Computed values

compound  symmetry  case  method  result
InGa₂P₃  Imm2, No. 44  -  PET-OMat-S (machine-learned potential)  bulk modulus 69 GPa
CaAl2HfO6  R32  -  PBE  energy of formation -3.00 eV per atom
Zn₆S₃SeTe₂  P3m1, No. 156  -1.6% biaxial strain in the (0001) plane  PBE  computed band gap 0.53 eV
CaCdCl4  -  sheet, +1.5% uniaxial strain in its plane, at right angles to a shortest lattice vector  RPBE  energy relative to the unstrained cell 0.454 meV/atom; uniaxial stress, positive in tension 0.308 N/m
Ni₃Sn₂Sb₂  C2/m, No. 12  +2% biaxial strain in the (100) plane, other dimensions held  PET-OMAD-S (machine-learned potential)  energy relative to the unstrained cell 10.09 meV/atom; mean in-plane stress, positive in tension 4.300 GPa
ordered YScAl₀.₅In₁.₅N₄  P2, No. 3  +1.5% uniaxial strain along [001], other dimensions held  r²SCAN  computed band gap 1.44 eV
InGaO3  R32  -  MACE-MPA-0 (machine-learned potential)  elastic constant C44 66.25 GPa; Poisson's ratio (Hill average) 0.318; longitudinal speed of sound in a polycrystal 6.346 km/s; transverse speed of sound in a polycrystal 3.280 km/s; elastic Debye temperature 483.6 K
ordered Sr₀.₅Ca₁.₅ZnN₂  Amm2, No. 38  -  PBE0@PBE  computed smallest direct gap 2.483 eV